amorphous HfO2 with 6.7 OH per nm², reaction O-H* + ZnEt2 → O-ZnEt* + C2H6 (ZnEt2 = diethylzinc) at a full inhibitor layer of butanethiol (bound by BuSH + OH* → C4H9S* + H2O; 3.3 per nm²), less one molecule per cell,, 1.19 nm² cell, gas at 10 Pa | transition-state theory on optB88-vdW//r2SCAN+rVV10 (remark: not checked against measurements; one patch of a glass that a learned potential made; with estimated vibrations) | Arrhenius activation energy of the reaction from the adsorbed state (250 °C): 0.50 eV | log10 of the rate constant of the reaction from the adsorbed state in s⁻¹ (250 °C): 7.3 | log10 of the reverse rate constant in s⁻¹ (250 °C): -4.5 | Arrhenius activation energy of desorption of the gaseous product (250 °C): 0.35 eV | log10 of the rate constant of desorption of the gaseous product in s⁻¹ (250 °C): 11.2 | log10 of the reaction probability per collision (250 °C): -3.2